{"compound": "L12 Ni₃Si", "lab value": "Young's modulus = 139.3 GPa", "method": "r²SCAN", "shear modulus G [GPa]": 117, "elastic modulus [GPa]": 303}